With HSE06, we obtain for the Ga_Si–S_O pair in quartz (SiO₂) (#154) (charge 0, spin 1/2, about C1 symmetry, nucleus: Si with 3 O at 1.59 to 1.60 Å and 1 S at 2.12 Å, 2.12 Å from the atom with the most spin) (remark: the isotropic part lacks core polarization) a ²⁹Si principal hyperfine coupling constant (smallest in magnitude) of 24.1 MHz, a ²⁹Si hyperfine parameter A2 (principal values ordered by magnitude) of 24.6 MHz and a ²⁹Si principal hyperfine coupling constant of largest magnitude of 26.0 MHz. Calculations on the reaction Ru(PhEt)(chd)* → Ru(chd)* + PhEt* on Ru(10-15) precovered with 5.9 NH per nm² (1.69 nm² cell, PhEt: ethylbenzene, chd: 1,3-cyclohexadiene) with rev-vdW-DF2 (remark: this method missed its lab check on clean surfaces' barriers; the layer rearranges into a higher form than its reference, and a lower one may exist; the search may have missed a lower arrangement of the layer; the clean surface's value is doubtful) yield a change in apparent activation energy relative to the clean surface, both measured from the gas phase of 2.91 eV.